Computed values

[r²SCAN+rVV10 with PBEsol's Born charges and ε∞] anatase-phase TiO₂ in which 4 Mg and 8 Sb replace Ti atoms in a cell of 12 formula units, most stable arrangement identified, unstressed, Cm (No. 8), ideal anatase frame with a ≤ b, mechanically clamped monodomain at 0 K (remark: this method missed its lab check): dielectric constant along a between fields of ±1 MV/cm = 9.47, field-induced polarization along a at 1 MV/cm = 0.75 μC/cm², stored energy density at 1 MV/cm along a = 0.38 J/cm³
[HSE] zircon-type HfSiO₄, interstitial Ti atom (Tiᵢ) (remark: a lower state may be missing; less sure for a partly filled d or f shell; the host's gap may be too narrow; this method missed its lab check): (4+/3+) transition level above the valence band = 2.06 eV, (4+/3+) transition level below the conduction band = 5.19 eV, (3+/2+) triple donor level above the valence band = 3.40 eV, (3+/2+) triple donor level below the conduction band = 3.85 eV, (2+/+) double donor level above the valence band = 4.89 eV, (2+/+) double donor level below the conduction band = 2.36 eV
[r²SCAN+rVV10] lanthanum and vanadium co-doped HfO₂, antipolar orthorhombic phase (Pbca), at 9.38% and 9.38% of cation sites, respectively, fully relaxed Hf₂₆La₃V₃O₆₄ supercell, one special quasi-random structure: average Bader charge of La = 2.15 e, average Bader charge of Hf = 2.72 e, average Bader charge of V = 2.34 e, average Bader charge of O = -1.32 e
[r²SCAN molecular dynamics] GaSb (F-43m), struck Sb lattice atom, PKA coordinated by 4 Ga, 144-atom supercell, 0 K, recoil direction [0.17 -1 0.01], 48° from the direction to a bonded neighbor, impact parameter 1.8 Å with the Ga atom 4.8 Å ahead, single trajectory, PKA energy 15.7 eV: PKA displacement at t = 862.52 fs = 2.32 Å, PKA displacement at t = 1289.81 fs = 2.28 Å
[r²SCAN] α-quartz GeO2 (P3121), N on O's site next to interstitial H, charge +1, C1 symmetry, local vibrational mode: the 2nd highest of 3, a bend or wag of H across its bond to N: ν_harm = 1152 cm-1, harmonic vibrational frequency with the defect's ¹⁴N replaced by ¹⁵N = 1147 cm-1
[r²SCAN ΔSCF on r²SCAN+rVV10 geometries] Mo(110), with half a layer of O in threefold hollows (2×1), C atom (in C12H27HfO3; bonded to 3 H and C; one of 9 alike) of reacted Hf(OtBu)4 (split into C12H27HfO3 (on O) and C4H9O (on Mo)), coverage 0.55 per nm² (remark: not checked against measurements; other products may be lower): core-level C 1s binding-energy shift (relative to C bonded to 3 H and C in gaseous Hf(OtBu)4, after adding the adsorbate-free surface's work function) = -0.35 eV, initial-state part of the C 1s shift (relative to C bonded to 3 H and C in gaseous Hf(OtBu)4, after adding the adsorbate-free surface's work function) = 0.90 eV, final-state (screening) part of the C 1s shift (relative to C bonded to 3 H and C in gaseous Hf(OtBu)4, after adding the adsorbate-free surface's work function) = -1.25 eV
[r²SCAN ΔSCF on r²SCAN+rVV10 geometries] Si(100)-(2×1), with one OH and one H on each dimer, and every OH on the same side of the row, N atom (in a molecule with no bond to the surface; bonded to 3 C; accepting an H bond from O) of intact adsorbed NMe3, coverage 0.85 per nm² (remark: not checked against measurements; the surface is metastable, as it has a lower form): core-level N 1s binding-energy shift (relative to N bonded to 3 C in gaseous NMe3) = -0.22 eV, initial-state part of the N 1s shift (relative to N bonded to 3 C in gaseous NMe3) = 1.22 eV, final-state (screening) part of the N 1s shift (relative to N bonded to 3 C in gaseous NMe3) = -1.44 eV
[r²SCAN+rVV10] isolated Ag adatom on Rh(111) under 3% biaxial compressive strain (remark: not checked against measurements; the slab's magnetism may be an artefact): surface migration energy by the hopping mechanism, easiest direction = 0.073 eV
[r²SCAN] one C atom replacing O in the vicinity of the bixbyite-type In₂O₃(001)/amorphous Al₂O₃ interface, site in bixbyite In₂O₃, depth 2.5 Å, origin at interface 1 (remark: one site in one model; a metastable level in HSE06; includes a wider rearrangement of the stack; the same calculation in HSE06 missed its lab check): +3/+2 ionization level above the VBM of bixbyite In₂O₃ = 0.36 eV
[TASK on r²SCAN geometries] heavily doped ZnTe (F-43m) with 1.56% substitution of Zn by Na ([Na] = 2.8×10²⁰ cm⁻³), ordered neutral dopants, r2SCAN+rVV10 lattice parameters of the pristine host, spin-orbit coupling neglected (remark: not checked against measurements): height of the valence-band maximum (VBM) above the Fermi energy = 0.095 eV, distance of the Fermi level below the bottom of the conduction band = 2.700 eV
[r²SCAN] Mn-doped 4H-SiC (P6₃mc, 3.0×10²¹ cm⁻³, 6.25% of C sites substituted), ordered neutral dopant array, h-type site with 4 silicon neighbours, undoped r2SCAN cell, mirror (m) site symmetry, no spin-orbit coupling (remark: not checked against measurements; another form is close in energy, and other methods may prefer it): doping-induced shift of the lowest level of the split valence band edge (majority spin) = -0.281 eV, share of the majority-spin VBM spectral weight carried by the lowest split level = 28 %, energy shift on doping of the second-lowest component of the split valence band maximum in the majority-spin channel = -0.187 eV, host VBM character of the second-lowest VBM-derived majority-spin level = 37 %, shift on doping of the third-lowest level into which the valence band edge splits, majority spin = 0.475 eV, share of spectral weight in the third-lowest sublevel of the split VBM, majority spin = 9 %
[DD-RSH-CAM] wurtzite CdSe (P63mc), Ir on Cd's site (remark: a charge may not be stable): highest stable charge state = 2 e
[GGA-PBEsol] bixbyite Sc₂O₃, Sc-vacancy-assisted migration of Sc-site Zr, path: the lowest for long-range travel, charge -2 (remark: a rival form or path lies close; not checked against measurements): minimum eigenvalue of ΔP_ij = P_ij(saddle) − ⟨P_ij(ground state)⟩, averaged over orientations, P being the elastic dipole tensor (positive for expansion) = -17.8 eV, middle principal value of the elastic dipole difference between the transition state and the orientational average of the ground state, positive for expansion = -1.8 eV, largest principal value of the saddle-point elastic dipole tensor relative to the orientationally averaged ground-state dipole tensor (positive for lattice expansion) = 3.6 eV
[HSE06 on r²SCAN geometries] amorphous In-Zn mixed oxide with a molar In-to-Zn ratio of 1:2, O atom (bonded to 1 In and 4 Zn; 2.83 Å from the defect) at an O vacancy holding one H (charge -1; as H on metal; the missing O was bonded to 2 In and 2 Zn; nearest metals Zn at 1.9 Å, In at 2.1 Å, In at 2.3 Å, Zn at 2.7 Å and Zn at 3.2 Å) (remark: such values missed their lab check; a learned potential made the glass; it may ionize in a larger cell; metals trap two of the electrons, and in HSE06 such forms are almost never as stable as charge +1): ¹⁷O quadrupole coupling C_Q (eQV_zz/h) = 1.18 MHz
[r²SCAN+rVV10] h-BN-like Zn₀.₆₇Mg₀.₃₃O with 8.33% Al and 4.17% compensating vacancies on the cation sublattice, constrained to be planar, fully relaxed Zn₂₆Mg₁₆Al₄O₄₈ supercell, one special quasi-random structure: effective CN of O = 4.4, average first-shell bond length of O = 2.002 Å
[GGA-PBEsol] F/Ag(110) (single adatom) (remark: not checked against measurements): adatom binding energy relative to the free atom (negative = bound) = -3.958 eV